| Crystal | Symmetry | Functional | Remark | net spin moment [μ_B/atom] |
|---|---|---|---|---|
| Mn3MoO6 | Ia-3 | r2SCAN+U | - | 1.50 |
| Ti13Mn5Cu6O4 | R-3m | DFT-r2SCAN | - | 0.09 |
| TiW2O7 | P-1 | HSE06+D3 | - | 0.00 |
| Co3Pt | P-6m2 | DFT-r2SCAN | - | 1.47 |
| ordered Sn0.5Ge0.5O2 | I41/a | r2SCAN+rVV10 | - | 0.00 |
| TiNbMn3Al | P63mc | DFT-r2SCAN | - | 0.00 |
| Sc2SbNSe3 | P-3m1 | r2SCAN+rVV10 | - | 0.00 |
| LaNiB | P4/nmm | DFT-r2SCAN | the magnetic order is undecided | 0.00 |
| In2NbO3 | P21 | DFT-r2SCAN | - | 0.00 |
| Ni2InAlO5 | Pmma | r2SCAN+U | - | 0.00 |
| Cr6Ru | P21/m | DFT-r2SCAN | - | 0.00 |
| VAu5BeSb3 | P4/m | r2SCAN+rVV10 | - | 0.00 |
| AsTeS | P-1 | optB86b-vdW | - | 0.00 |
| Cr(BF4)F2 | P2/c | r2SCAN+U | - | 0.00 |
| CrRu | Pmma | DFT-PBEsol | - | 0.00 |
| Ni2Au | P6/mmm | DFT-r2SCAN | the magnetic order is undecided | 0.00 |